First-principles data

Task: estimate the TASK result for a Ga vacancy near the interface of Al2O3 on As-terminated In0.5Ga0.5As(001) (2.4 Å into the In0.5Ga0.5As from interface 1, the upper As-terminated (001) face of In0.5Ga0.5As against Al2O3, at a site bonded to 4 As) (remark: one site in one model; a metastable level in HSE06; includes a wider rearrangement of the stack; the carrier is trapped on other atoms nearby; not converged with the cell's size; the same calculation in HSE06 missed its lab check).
Answer: thermodynamic charge transition level ε(-1/-2) referenced to the In₀.₅Ga₀.₅As valence band maximum 0.77 eV and thermodynamic charge transition level ε(-2/-3) referenced to the In₀.₅Ga₀.₅As valence band maximum 0.64 eV